DFT results

A substitutional Tc impurity at the Hf site in m-HfO₂ (M_tot = 2 μ_B at q = +1, M_tot = 3 μ_B at q = 0) was studied in HISS (remark: the host also self-traps holes; from an extrapolated curve; such barriers missed their lab check, and real ones can be far lower), where its hole capture barrier E_b (classical, CCD, initial charge state q = 0) equals 0.13 eV.